Computed values

| Crystal | Method | Result |
|---|---|---|
| interface between Fe (110) and Ni2Si (210) (Co2Si type) | r2SCAN+rVV10 | work of separation W_sep 4.38 J/m2; Wad (capped at 2γ_metal) 4.38 J/m2; θc 57 deg; equilibrium interfacial distance d0 1.85 Å |
| cubic PtP2 (100)/tetragonal ZrO2 (001) | r2SCAN+rVV10 | work of separation W_sep 1.17 J/m2; minimum interfacial distance 1.64 Å; interface dipole 0.88 eV |
| orthorhombic OsP2 (101)/hexagonal LaSeF (10-10) | r2SCAN+rVV10 | work of separation W_sep 0.56 J/m2; minimum interfacial distance 2.16 Å; interface dipole 0.69 eV |
| tetragonal PtS (101)/tetragonal BaTe3 (001) | r2SCAN+rVV10 | work of separation W_sep 1.10 J/m2; minimum interfacial distance 2.55 Å; interface dipole -0.13 eV |